Calculated properties

Q: What does r²SCAN give for silicon interstitial migration in tetragonal Ti2N (P4_2/mnm) (remark: not checked against measurements; a lower, disordered structure isn't counted)?
A: The diffusion barrier along [001] is 0.36 eV, the migration energy for three-dimensional diffusion is 2.40 eV, the solution energy at the highest saddle point, relative to bulk Si is 3.41 eV, the E_int − E_min, with E_int for the true interstitial and E_min for the lowest-energy form, on a host site is 0.18 eV and the diffusion barrier between interstitial sites, excluding paths that rest on a host atom's site is 0.18 eV.

Q: What does GGA-PBEsol give for V_Co-mediated W_Co diffusion in CaF2-type CoSi2 (path: the lowest for long-range travel) (remark: not checked against measurements)?
A: The activation energy for migration is 2.58 eV, the pressure derivative of the migration barrier, dE_m/dP is 4.9 Å³, the dE_m/dε for in-plane biaxial strain, (001) plane (ε > 0 in tension, min. over orientations) is -170 meV/%, the rate of change of the diffusion barrier with equibiaxial tensile strain in the (001) plane, highest value over orientations is 101 meV/%, the lowest (signed) strain coefficient of the migration energy among orientations, under uniaxial tension along [100] is -106 meV/% and the max. dE_m/dε over orientations (uniaxial stress ∥ [100], tensile ε > 0) is 62 meV/%.

Task: estimate the r²SCAN result for vacancy-mediated cobalt diffusion in trigonal Nb2N (P-31m) (substitutional on the Nb site, paired with V_Nb) (remark: not checked against measurements; a lower path may be missing; activation energies built on it missed their lab check).
Answer: migration barrier within the (001) plane 2.78 eV, upper bound on the barrier to 3D long-range migration, Em 3.07 eV and energy of the highest solute–vacancy exchange transition state above the lowest-energy solute–vacancy pair 1.56 eV

Q: What does r²SCAN give for diffusion of the Cu self-interstitial along the coincidence interface of Al-terminated θ-CuAl2(001) with O-terminated α-quartz SiO2(0001) (3:5 surface unit cells, twist angle 15°, in-plane strain in SiO2 of 3.5% and -0.4%) (remark: this method missed its lab check; an idealized interface)?
A: The diffusion barrier along [010] is 1.12 eV, the diffusion barrier along [-100] is 1.12 eV, the migration barrier along the easiest direction, referenced to bulk is 0.37 eV and the migration barrier in the easiest direction minus the bulk's, plus the segregation energy is -0.79 eV.